First-principles data

molybdenum cluster (n = 6) on a bare monoclinic-phase WO3(001) substrate, lowest form found, unreacted with the surface / r2SCAN+rVV10 (remark: this method missed its lab check; an atom lies within the surface; includes a change of depth between the clusters; rests on an intact structure that is metastable against reacting with the surface) / fragmentation energy into adsorbed clusters of 3 and 3 atoms -0.09 eV